Calculated properties

Calculations on orthorhombic Ir-Co compound Ir3Co in Cmmm (biaxially strained by +2.25% in the (001) plane) with PET-OMat-S (machine-learned potential) yield a strain-induced change in total energy of 22.53 meV per atom and a mean in-plane normal stress in the tension-positive convention of 11.38 GPa.